Simulation summary

crystal; space group; theory; result; experiment
Tl2SnS3; Pnma; HSE06; calculated least direct gap 1.65 eV; Tl2SnS3 (monoclinic, C2/m): band gap 1.44 eV
La2BrCl2; C2/m; r²SCAN; "density 4.18 g/cm³; energy above competing phases 26 meV/atom; cohesive energy 4.44 eV/atom"; -
ThIBr; P6_3/mmc; HSE06; calculated band gap 0.00 eV; -
PbHfS3; Pnma; r²SCAN; calculated band gap 1.32 eV; -
Rh2TiAl; I4/mmm; the RPA on formation and cohesion (on PBEsol's orbitals); cohesive energy by the RPA 5.61 eV per atom; -
α-LiAlO2; R-3m; PBE; "density 3.31 g/cm³; energy above competing phases 20 meV/atom; cohesive energy 5.52 eV/atom"; density 3.401 g/cm³ (α)
Na3Ni4(BO3)4; R3; r²SCAN+U; "density 3.37 g/cm³; energy above competing phases 129 meV/atom"; -
BaSr2BN3; P4/mmm; HSE06; calculated least direct gap 0.90 eV; -